First-principles data

| Formula | Case | Functional | Remark | Result |
|---|---|---|---|---|
| a Ga vacancy near the interface of pseudomorphic Al0.25Ga0.75N on GaN(0001) | 1.0 Å into the GaN from interface 1, the Ga face, (0001), of GaN against Al0.25Ga0.75N, at a site bonded to 4 N, Fermi level at the VBM of GaN, against α-Ga | HSE06 hybrid DFT | one site in one model; the defect moves or rebonds away from this site; a hybrid's energy for a metal is a doubtful reference; not checked against measurements | E_form(q = +3) 5.34 eV; E_form(q = +2) 6.27 eV |
| adsorbed Hf(HF)(NH)F₃ on Hf/N-terminated HfN(100) | - | RPBE//rev-vdW-DF2 | the same calculation in rev-vdW-DF2 missed its lab check | formation energy referenced to solid Hf and gas-phase HF, NH₃ and H₂ -7.94 eV |